First-principles data

| Compound | Method | Remark | Result |
|---|---|---|---|
| Co(0001) on a rhombohedral MoB2-type MoB₂(101̄4) substrate | r2SCAN+rVV10 | this method failed its lab check | interface separation energy 3.93 J/m^2; work of adhesion (lesser of the work of separation and twice the metal surface energy) 3.93 J/m^2; Young's contact angle 57 degrees |
| amorphous Sc₀.₅Ti₀.₅O₁.₀₇N₀.₄₆/In₂AsP gate stack | dielectric-dependent PBE0 | a learned potential made the glass; this method failed its lab check | calculated electronic band gap of the insulating layer 3.691 eV |
| Cmcm Hf3AlN(001) on R-3m CdCl2(0001) | r2SCAN+rVV10 | - | minimum distance across the interface d_min 2.58 Å; interfacial dipole -0.91 eV |
| HfSe₂(0001) (P3̄m1)/CdS(112̄0) (P6₃mc) heterojunction | r2SCAN+rVV10 with HSE06 band edges | - | band offset VBM(HfSe₂) − VBM(CdS) 0.55 eV; band offset CBM(HfSe₂) − CBM(CdS) -0.64 eV |
| ZnO(101̄0)/ZrOs interface | r2SCAN with HSE06 band edges | this method failed its lab check | n-type Schottky barrier height -0.44 eV; p-type Schottky barrier height 2.94 eV |
| ScAlN₂(100) (Pmc2₁) [wurtzite (11-20)]/InN(101̄0) (P6₃mc) heterojunction | r2SCAN+rVV10 with HSE06 band edges | - | band offset VBM(ScAlN₂) − VBM(InN) -0.56 eV; band offset CBM(ScAlN₂) − CBM(InN) 2.96 eV |
| Fm-3m Pd(111) on R-3m BaTiF6(11-20) | r2SCAN+rVV10 | - | minimum distance across the interface d_min 2.40 Å; interfacial dipole 0.36 eV |
| Au(111) on AlF3(10−10) (rhombohedral trifluoride structure) | r2SCAN+rVV10 | - | film–substrate separation 2.84 Å |
| Fm-3m PbS(100) on P21/c XeF3(11-1) | r2SCAN+rVV10 | - | work of separation per unit area 1.36 J/m^2; minimum distance across the interface d_min 2.23 Å; interfacial dipole -1.06 eV |
| Mg0.3125Zn0.6875O/ZnO on ZnO(10−10) | HSE06 + SOC | - | band offset CBM(ZnO) − CBM(Mg₀.₃₁₂₅Zn₀.₆₈₇₅O) -0.402 eV; calculated band gap of Mg₀.₃₁₂₅Zn₀.₆₈₇₅O 3.125 eV; calculated band gap of ZnO 2.471 eV |
| La2Sb on AlGaAs2(001) | r2SCAN with HSE06 band edges | this method failed its lab check | n-type Schottky barrier height 0.61 eV; p-type Schottky barrier height 1.13 eV |
| F-43m AlSb(110) on Cmcm BaPdS2(110) | r2SCAN+rVV10 with HSE06 band edges | - | band offset VBM(AlSb) − VBM(BaPdS₂) 1.08 eV; band offset CBM(AlSb) − CBM(BaPdS₂) 1.43 eV |
| Ta₃N₅(001) (Cmcm) with a MnAl(201) (P4/mmm) overlayer | r2SCAN+rVV10 | this method failed a lab check: work of separation | work of separation per unit area 2.69 J/m^2 |
| Fm-3m ThN(100) on R3m GeTe(11-20) | r2SCAN+rVV10 | this method failed a lab check: work of separation | work of separation per unit area 1.75 J/m^2 |
| crystalline Mo₃ZrC₄/amorphous Al₂O₃ gate stack | r²SCAN | a learned potential made the glass; this method failed its lab check | effective metal work function 4.016 eV |
| I4/mmm TiAl3(101) on P63/mmc MnTe(0001) | r2SCAN+rVV10 | this method failed a lab check: work of separation | work of separation per unit area 1.61 J/m^2 |
| As₂Te₃(100) (C2/m) with a SrSn(001) (Cmcm) overlayer | r2SCAN+rVV10 | - | minimum distance across the interface d_min 2.66 Å; interfacial dipole -0.94 eV |
| Pnma Sb2S3(100) on R-3m Bi2GeTe4(0001) | r2SCAN+rVV10 | - | work of separation per unit area 0.23 J/m^2; minimum distance across the interface d_min 3.58 Å; interfacial dipole 0.06 eV |
| Y₃Al₅O₁₂(110) (Ia3̄d)/SrHfO₃(001) (Pnma) heterojunction | r2SCAN+rVV10 with HSE06 band edges | - | band offset VBM(Y₃Al₅O₁₂) − VBM(SrHfO₃) -0.82 eV; band offset CBM(Y₃Al₅O₁₂) − CBM(SrHfO₃) -0.32 eV |
| Au(001) on a Mn5Si3-type Ti₅Si₃(101̄0) substrate | r2SCAN+rVV10 | this method failed its lab check | interface separation energy 3.24 J/m^2; work of adhesion (lesser of the work of separation and twice the metal surface energy) 2.79 J/m^2; Young's contact angle 0 degrees |
| crystalline Pd₃Zr/amorphous ZrO₂ gate stack, interfacial oxygen 2 nm⁻² | r2SCAN with HSE06 band edges | a learned potential made the glass; doubtful | p-type Schottky barrier height 3.563 eV |
| Ru(0001) (P6₃/mmc) with an AlB₂(0001) (P6/mmm) overlayer | r2SCAN+rVV10 | - | work of separation per unit area 4.74 J/m^2; minimum distance across the interface d_min 2.48 Å; junction contact potential -1.04 eV |
| RuAs₂(101) (Pnnm)/Cu₂CdSnTe₄(001) (I4̄2m) heterojunction | r2SCAN+rVV10 with HSE06 band edges | - | band offset VBM(RuAs₂) − VBM(Cu₂CdSnTe₄) -0.41 eV; band offset CBM(RuAs₂) − CBM(Cu₂CdSnTe₄) 0.08 eV |
| Cu₁₅Si₄(110) (I4̄3d)/RuSi(110) (P2₁3) | r2SCAN+rVV10 with HSE06 band edges | this method failed a lab check: a barrier's change between two metals on one substrate | n-type Schottky barrier height 0.45 eV; p-type Schottky barrier height 0.25 eV |